Crystal & System & Functional & Surface energy relative to the bulk and H2 molecules [J/m²] \\
\hline
(110) zinc-blende Sn$_{0.5}$Ge$_{0.5}$ surface & 6.6 Å film with H-terminated surfaces & PBE & 0.408 \\